Calculated properties

adsorbate-free β-Ga2O3(010), surface Ga atom (bonded to 5 O; 1.7 Å below the adsorbate-free surface's top heavy atom) beside reacted TaCl5 (split into Cl4Ta (on Ga and O) and Cl (on Ga)), θ = 0.73 nm⁻² by HSE06 ΔSCF on r2SCAN+rVV10 geometries (remark: its lab check passed, but had no case like this; the surface is metastable, as it has a lower form; other products may be lower) => Ga 2p3/2 relative binding energy (substrate line set to zero) 0.44 eV